Relaxed structures from a DFT study of N on Si's site at the C core of the 90° Shockley partial in SiC (F-43m)

They can include metastable forms and reference structures, such as a clean host or a free molecule. Learned potentials proposed many of the starting structures, and made any amorphous part.

The defect in the dipole's cell (C288NSi287, charge -1), relaxed in r2SCAN:
576
Lattice="15.0888 -15.1411 0.0158 16.9147 15.1411 -0.0209 0 0 12.3218" pbc="T T T"
Si 17.457 -12.285 0.011
C 8.442 -7.888 0.01
Si 15.61 -7.253 0.006
C 15.65 -5.362 0.007
C 20.928 -5.377 0.008
Si 22.699 -4.777 0.027
Si 6.601 -4.698 0.008
Si 17.442 -4.729 0.007
C 22.748 -2.896 0.023
C 27.83 -2.899 0.017
C 6.525 -2.806 0.004
C 12.199 -2.824 0.001
C 17.556 -2.84 0.007
Si 2.873 -2.197 0.01
Si 14.041 -2.196 0.005
Si 19.364 -2.212 0.003
C 2.615 -0.309 0.032
C 14.304 -0.312 0.007
Si 0.808 0.32 0.006
Si 16.109 0.324 -0.001
Si 6.051 0.361 0.016
C 16.281 2.213 0.001
Si 23.523 2.749 0.013
Si 18.084 2.842 -0.003
Si 12.824 2.902 0.001
C 18.153 4.734 -0.001
C 23.546 4.679 0.007
C 12.865 4.768 0.005
Si 25.345 5.32 -0.008
Si 14.628 5.382 0.003
Si 19.95 5.353 0
C 9.338 7.249 0.001
C 14.634 7.258 0.006
C 19.966 7.252 -0.002
Si 11.098 7.87 0.022
Si 16.398 7.89 -0.001
Si 21.756 7.883 0.001
C 16.361 9.776 -0.005
C 21.731 9.787 -0.007
Si 12.816 10.372 0.011
Si 18.125 10.409 -0.009
C 18.029 12.298 -0.016
Si 14.458 12.911 -0.013
Si 10.917 0.502 0.139
C 11.071 9.735 0.053
Si 24.488 -2.264 0.183
C 24.923 -0.336 0.593
Si 8.815 0.505 1.165
C 26.526 -0.444 1.329
C 9.411 -2.735 1.448
N 23.95 0.353 1.444
C 13.047 -12.937 1.543
Si 14.81 -12.298 1.548
C 14.736 -10.407 1.546
C 20.031 -10.367 1.53
Si 11.119 -9.827 1.544
Si 16.505 -9.77 1.546
C 11.123 -7.901 1.542
C 16.494 -7.882 1.545
C 21.775 -7.879 1.54
Si 12.926 -7.261 1.545
Si 18.267 -7.244 1.546
C 12.966 -5.356 1.546
C 18.304 -5.359 1.546
C 7.55 -5.303 1.543
Si 9.368 -4.665 1.506
Si 14.775 -4.73 1.547
C 14.886 -2.836 1.549
C 20.194 -2.837 1.546
Si 11.342 -2.152 1.527
Si 16.711 -2.201 1.544
C 16.961 -0.315 1.532
C 22.452 -0.255 1.481
Si 18.803 0.311 1.511
Si 30.16 0.309 1.515
C 3.26 2.228 1.532
C 13.648 2.222 1.542
C 18.968 2.201 1.53
C 8.449 2.319 1.466
Si 26.252 2.655 1.523
Si 20.804 2.799 1.53
Si 4.982 2.904 1.516
Si 10.2 2.95 1.525
Si 15.427 2.852 1.542
C 26.221 4.625 1.524
C 15.494 4.739 1.542
C 20.847 4.705 1.537
C 10.218 4.797 1.539
Si 6.697 5.406 1.508
Si 11.987 5.387 1.543
Si 17.274 5.369 1.54
C 22.668 7.24 1.542
C 17.289 7.26 1.539
Si 13.743 7.88 1.546
Si 19.07 7.889 1.537
C 13.709 9.755 1.548
C 19.04 9.786 1.533
Si 15.457 10.398 1.535
Si 20.82 10.428 1.532
C 15.367 12.282 1.523
Si 17.104 12.93 1.522
C 16.882 14.821 1.518
Si 23.546 -7.281 1.554
Si 7.544 -7.241 1.553
C 23.536 -5.434 1.565
Si 25.275 -4.795 1.631
Si 20.088 -4.736 1.552
C 3.825 -2.815 1.553
Si 26.922 -2.29 1.558
Si 22.007 -2.239 1.576
Si 5.61 -2.146 1.566
C 5.337 -0.258 1.612
C 11.761 -0.299 1.59
Si 3.48 0.342 1.563
Si 13.507 0.33 1.56
C 24.286 1.928 1.551
Si 22.658 5.308 1.553
C 11.986 7.248 1.554
C 25.222 -2.94 1.723
C 9.094 -0.278 2.893
Si 8.602 -2.106 3.02
C 19.632 -0.334 3.045
C 29.266 -0.336 3.016
Si 21.488 0.275 3.042
Si 27.363 0.251 2.973
Si 7.578 2.948 3.014
C 7.579 4.801 3.043
C 15.713 -12.928 3.087
Si 17.462 -12.288 3.091
C 12.043 -10.431 3.083
C 17.393 -10.404 3.086
Si 13.828 -9.788 3.084
Si 19.148 -9.76 3.081
C 8.44 -7.902 3.087
C 13.821 -7.891 3.084
C 19.131 -7.889 3.084
Si 15.607 -7.257 3.085
Si 20.895 -7.27 3.083
Si 10.232 -7.243 3.079
C 15.648 -5.366 3.084
C 20.903 -5.416 3.092
C 10.256 -5.309 3.067
Si 22.669 -4.833 3.104
Si 12.081 -4.708 3.085
Si 17.438 -4.732 3.085
Si 6.652 -4.643 3.089
C 22.665 -3.015 3.116
C 27.838 -2.892 3.091
C 12.167 -2.807 3.095
C 17.55 -2.844 3.08
C 6.646 -2.673 3.089
Si 2.864 -2.2 3.086
Si 14.031 -2.191 3.09
Si 19.354 -2.218 3.082
C 2.623 -0.308 3.085
C 14.305 -0.307 3.111
Si 0.819 0.321 3.069
Si 10.867 0.348 3.091
Si 16.118 0.324 3.085
C 27.23 2.148 3.056
C 11.015 2.238 3.06
C 16.288 2.213 3.078
C 21.666 2.157 3.099
C 5.822 2.35 3.068
Si 23.534 2.647 3.146
Si 18.092 2.839 3.073
Si 29.02 2.807 3.055
Si 12.79 2.858 3.076
C 23.559 4.617 3.091
C 12.844 4.738 3.083
C 18.159 4.735 3.076
Si 25.346 5.296 3.072
Si 9.341 5.404 3.074
Si 14.616 5.367 3.082
Si 19.958 5.353 3.077
C 14.625 7.248 3.084
C 9.335 7.254 3.083
C 19.976 7.261 3.075
Si 11.102 7.857 3.096
Si 16.392 7.884 3.079
Si 21.772 7.895 3.076
C 11.083 9.704 3.119
C 16.357 9.771 3.075
C 21.763 9.823 3.07
Si 12.814 10.37 3.089
Si 18.12 10.406 3.071
C 18.024 12.295 3.062
Si 14.454 12.919 3.053
Si 6.014 0.5 3.214
Si 24.323 -2.287 3.359
Si 8.107 0.51 4.25
C 23.729 -0.827 4.374
C 22.23 -0.521 4.539
C 8.438 2.32 4.549
C 13.033 -12.942 4.618
Si 14.802 -12.305 4.625
C 14.73 -10.413 4.625
C 20.028 -10.366 4.63
Si 11.142 -9.792 4.624
Si 16.499 -9.778 4.626
C 11.137 -7.88 4.619
C 16.484 -7.892 4.626
C 21.776 -7.883 4.623
Si 12.933 -7.253 4.622
Si 18.255 -7.259 4.624
Si 23.545 -7.28 4.641
Si 7.544 -7.245 4.627
C 12.972 -5.355 4.62
C 18.28 -5.385 4.627
C 7.55 -5.309 4.627
Si 20.053 -4.775 4.63
Si 9.364 -4.669 4.619
Si 14.777 -4.731 4.623
C 20.112 -2.913 4.633
C 3.807 -2.835 4.62
C 14.891 -2.841 4.623
C 9.404 -2.738 4.617
Si 26.957 -2.287 4.636
Si 16.709 -2.205 4.62
Si 5.574 -2.148 4.626
C 26.715 -0.399 4.566
C 16.961 -0.32 4.613
Si 3.417 0.333 4.645
Si 13.443 0.341 4.647
Si 18.779 0.311 4.594
Si 30.147 0.305 4.569
C 3.253 2.227 4.62
C 13.636 2.223 4.621
C 18.953 2.202 4.614
Si 15.424 2.848 4.617
Si 20.779 2.809 4.621
Si 26.324 2.785 4.625
Si 4.977 2.908 4.619
Si 10.194 2.904 4.598
C 15.491 4.736 4.621
C 20.84 4.712 4.619
C 26.274 4.696 4.612
C 10.214 4.768 4.609
Si 22.655 5.306 4.622
Si 6.697 5.401 4.594
Si 11.981 5.377 4.626
Si 17.274 5.365 4.617
C 11.981 7.241 4.637
C 22.668 7.238 4.613
C 17.287 7.256 4.617
Si 13.741 7.874 4.626
Si 19.068 7.884 4.615
C 13.709 9.748 4.625
C 19.035 9.779 4.61
Si 15.455 10.399 4.614
Si 20.814 10.417 4.608
C 15.365 12.287 4.6
Si 17.104 12.931 4.599
C 16.888 14.823 4.582
C 23.544 -5.433 4.651
Si 25.306 -4.834 4.687
C 25.314 -3.019 4.735
Si 21.88 -2.34 4.652
Si 11.298 -2.155 4.65
C 5.163 -0.285 4.68
C 11.579 -0.269 4.694
C 24.548 2.101 4.717
Si 24.98 0.229 5.063
C 7.827 -0.285 5.961
C 10.272 -5.331 6.148
Si 8.32 -2.14 6.091
C 19.6 -0.34 6.128
C 29.367 -0.34 6.126
Si 21.454 0.239 6.089
Si 16.107 0.321 6.149
Si 27.567 0.251 6.092
C 21.675 2.148 6.144
C 5.873 2.254 6.144
Si 29.036 2.823 6.149
Si 7.587 2.934 6.102
C 7.577 4.788 6.129
Si 9.343 5.389 6.149
C 21.732 9.783 6.149
C 18.028 12.297 6.144
Si 14.467 12.907 6.146
C 15.706 -12.929 6.168
Si 17.455 -12.288 6.17
C 12.051 -10.418 6.166
C 17.392 -10.401 6.167
Si 13.832 -9.782 6.167
Si 19.145 -9.745 6.163
C 8.442 -7.887 6.17
C 13.821 -7.886 6.165
C 19.133 -7.875 6.165
Si 15.606 -7.257 6.166
Si 20.904 -7.257 6.164
Si 10.24 -7.245 6.159
C 15.641 -5.367 6.167
C 20.923 -5.392 6.17
Si 22.699 -4.787 6.192
Si 6.601 -4.7 6.166
Si 12.091 -4.717 6.161
Si 17.43 -4.737 6.166
C 22.736 -2.931 6.203
C 27.848 -2.914 6.175
C 6.525 -2.807 6.163
C 12.198 -2.824 6.16
C 17.53 -2.849 6.168
Si 2.872 -2.198 6.169
Si 14.039 -2.198 6.163
Si 19.328 -2.227 6.162
Si 24.479 -2.216 6.219
C 2.615 -0.31 6.191
C 14.302 -0.314 6.162
Si 0.808 0.319 6.163
Si 6.05 0.359 6.177
C 16.28 2.211 6.158
C 27.262 2.151 6.158
C 11.072 2.347 6.154
Si 23.533 2.739 6.206
Si 18.082 2.839 6.153
Si 12.824 2.902 6.161
C 18.153 4.732 6.157
C 23.547 4.671 6.172
C 12.865 4.768 6.167
Si 25.349 5.321 6.154
Si 14.627 5.381 6.163
Si 19.951 5.352 6.157
C 9.338 7.241 6.161
C 14.632 7.258 6.166
C 19.966 7.251 6.156
Si 11.101 7.856 6.186
Si 16.397 7.889 6.158
Si 21.758 7.877 6.154
C 11.08 9.71 6.216
C 16.359 9.776 6.155
Si 12.819 10.361 6.169
Si 18.123 10.409 6.15
Si 10.918 0.501 6.299
C 25.156 -0.45 6.866
Si 8.816 0.504 7.326
C 26.641 -0.477 7.531
C 9.412 -2.733 7.608
C 8.449 2.318 7.627
C 13.051 -12.936 7.703
Si 14.811 -12.298 7.708
C 14.737 -10.408 7.707
C 20.03 -10.369 7.691
Si 11.129 -9.806 7.707
Si 16.504 -9.773 7.707
C 11.13 -7.887 7.704
C 16.49 -7.886 7.706
C 21.775 -7.883 7.701
Si 12.929 -7.255 7.707
Si 18.261 -7.251 7.705
Si 23.547 -7.288 7.714
Si 7.545 -7.233 7.711
C 12.966 -5.353 7.708
C 18.29 -5.371 7.706
C 23.54 -5.446 7.727
C 7.551 -5.298 7.703
Si 20.068 -4.754 7.707
Si 9.368 -4.662 7.666
Si 14.772 -4.73 7.708
C 20.145 -2.87 7.707
C 3.824 -2.816 7.713
C 14.878 -2.837 7.712
Si 21.929 -2.283 7.717
Si 26.948 -2.328 7.718
Si 11.343 -2.151 7.687
Si 16.695 -2.205 7.705
Si 5.61 -2.147 7.726
C 22.179 -0.387 7.661
C 16.929 -0.318 7.696
Si 3.479 0.341 7.724
Si 13.509 0.329 7.721
Si 18.748 0.311 7.671
Si 30.174 0.309 7.673
C 3.26 2.227 7.693
C 13.648 2.221 7.702
C 18.955 2.201 7.692
Si 26.265 2.723 7.703
Si 20.791 2.806 7.691
Si 4.981 2.903 7.677
Si 10.2 2.949 7.687
Si 15.427 2.85 7.701
C 15.494 4.738 7.702
C 20.843 4.712 7.697
C 26.243 4.666 7.691
C 10.218 4.796 7.701
Si 22.653 5.327 7.711
Si 6.696 5.403 7.67
Si 11.987 5.386 7.708
Si 17.274 5.368 7.699
C 11.986 7.247 7.723
C 17.289 7.26 7.699
C 22.667 7.251 7.699
Si 13.744 7.878 7.709
Si 19.07 7.891 7.695
C 13.711 9.751 7.712
C 19.039 9.787 7.693
Si 15.457 10.397 7.698
Si 20.82 10.427 7.69
C 15.371 12.281 7.687
Si 17.107 12.929 7.684
C 16.89 14.82 7.679
Si 25.28 -4.801 7.776
C 25.235 -2.958 7.835
C 5.336 -0.259 7.773
C 11.763 -0.298 7.75
C 24.374 2.124 7.801
Si 23.928 0.242 8.045
C 9.096 -0.277 9.054
Si 27.427 0.264 9.134
C 15.714 -12.927 9.248
C 12.052 -10.421 9.244
C 17.394 -10.403 9.247
Si 13.834 -9.783 9.245
Si 19.149 -9.76 9.242
C 8.442 -7.882 9.25
C 13.824 -7.887 9.245
C 19.132 -7.888 9.245
Si 15.608 -7.256 9.246
Si 20.896 -7.27 9.242
Si 10.237 -7.231 9.24
C 15.646 -5.366 9.246
C 20.903 -5.414 9.249
C 10.258 -5.302 9.229
Si 12.083 -4.704 9.247
Si 17.434 -4.734 9.246
Si 6.653 -4.639 9.25
C 17.536 -2.847 9.245
Si 2.865 -2.2 9.248
Si 19.33 -2.222 9.242
Si 8.604 -2.104 9.181
C 2.623 -0.308 9.248
C 19.553 -0.333 9.223
C 29.293 -0.335 9.181
Si 0.82 0.321 9.233
Si 21.352 0.269 9.184
C 11.016 2.238 9.222
C 16.284 2.213 9.241
C 27.248 2.168 9.219
C 5.822 2.351 9.229
Si 18.085 2.842 9.235
Si 29.032 2.819 9.217
Si 7.578 2.949 9.176
Si 12.791 2.857 9.239
C 12.845 4.738 9.246
C 18.157 4.737 9.237
C 7.579 4.802 9.204
Si 25.35 5.33 9.236
Si 9.342 5.405 9.236
Si 14.617 5.366 9.244
Si 19.954 5.361 9.236
C 14.627 7.247 9.248
C 9.337 7.256 9.247
C 19.975 7.267 9.235
Si 16.394 7.884 9.241
Si 21.771 7.904 9.237
C 16.357 9.771 9.238
C 21.762 9.829 9.231
Si 18.121 10.406 9.233
C 18.025 12.295 9.225
Si 14.459 12.917 9.219
Si 17.463 -12.287 9.252
Si 22.671 -4.838 9.256
C 22.676 -3.014 9.261
C 27.843 -2.902 9.266
C 12.167 -2.805 9.258
C 6.647 -2.67 9.25
Si 14.029 -2.19 9.255
C 14.301 -0.307 9.278
Si 10.869 0.348 9.253
Si 16.111 0.324 9.256
C 21.655 2.163 9.251
Si 23.528 2.772 9.319
C 23.542 4.693 9.274
Si 11.101 7.866 9.264
C 11.079 9.722 9.291
Si 12.819 10.366 9.258
Si 24.36 -2.333 9.404
Si 6.014 0.5 9.376
C 23.844 -0.499 9.879
Si 8.108 0.511 10.411
C 22.324 -0.49 10.57
C 26.736 -0.375 10.709
Si 30.151 0.307 10.739
C 8.439 2.321 10.711
C 16.889 14.824 10.75
C 13.04 -12.939 10.78
Si 14.807 -12.302 10.787
C 14.734 -10.41 10.787
C 20.029 -10.363 10.792
Si 11.149 -9.781 10.784
Si 16.503 -9.774 10.787
C 11.141 -7.872 10.78
C 16.489 -7.887 10.787
C 21.778 -7.877 10.784
Si 18.26 -7.252 10.785
Si 23.547 -7.274 10.802
Si 7.543 -7.235 10.792
Si 12.936 -7.248 10.784
C 12.974 -5.351 10.782
C 18.289 -5.374 10.787
C 23.543 -5.42 10.811
C 7.55 -5.302 10.79
Si 20.064 -4.761 10.786
Si 9.365 -4.665 10.782
Si 14.78 -4.728 10.787
C 20.14 -2.887 10.785
C 3.808 -2.833 10.782
C 14.893 -2.839 10.789
C 9.404 -2.735 10.78
Si 21.912 -2.319 10.777
Si 26.954 -2.263 10.793
Si 11.299 -2.153 10.813
Si 16.711 -2.203 10.789
Si 5.575 -2.147 10.788
C 5.164 -0.284 10.842
C 16.958 -0.317 10.792
Si 3.418 0.334 10.807
Si 13.442 0.341 10.813
Si 18.771 0.317 10.778
C 3.253 2.228 10.782
C 13.637 2.223 10.784
C 18.948 2.208 10.778
Si 15.424 2.848 10.781
Si 20.769 2.824 10.771
Si 26.339 2.814 10.779
Si 4.978 2.91 10.781
Si 10.195 2.905 10.76
C 15.492 4.736 10.783
C 20.836 4.725 10.779
C 26.28 4.716 10.771
C 10.214 4.77 10.772
Si 22.643 5.344 10.795
Si 6.699 5.404 10.756
Si 11.981 5.38 10.788
Si 17.274 5.366 10.779
C 11.981 7.247 10.801
C 17.288 7.256 10.779
C 22.663 7.261 10.782
Si 13.743 7.875 10.79
Si 19.069 7.886 10.777
C 13.71 9.748 10.793
C 19.036 9.78 10.772
Si 15.456 10.399 10.778
Si 20.814 10.419 10.771
C 15.365 12.288 10.767
Si 17.105 12.931 10.764
Si 25.293 -4.796 10.852
C 25.264 -2.934 10.91
C 11.579 -0.269 10.858
C 24.553 2.162 10.856
Si 24.995 0.29 11.072
C 7.827 -0.285 12.121
Si 21.587 0.279 12.216
C 15.708 -12.927 12.331
C 12.052 -10.418 12.325
C 17.394 -10.397 12.329
Si 13.834 -9.78 12.328
Si 19.148 -9.741 12.324
C 13.824 -7.884 12.326
C 19.137 -7.867 12.326
Si 10.239 -7.246 12.321
Si 20.907 -7.249 12.325
C 10.273 -5.331 12.31
Si 12.092 -4.717 12.323
Si 8.32 -2.139 12.253
C 19.685 -0.333 12.284
C 29.346 -0.338 12.293
Si 27.54 0.263 12.253
C 21.681 2.172 12.278
C 27.268 2.156 12.306
C 5.874 2.256 12.305
C 11.072 2.348 12.315
Si 29.041 2.825 12.308
Si 7.588 2.936 12.263
C 7.578 4.792 12.29
Si 9.343 5.394 12.31
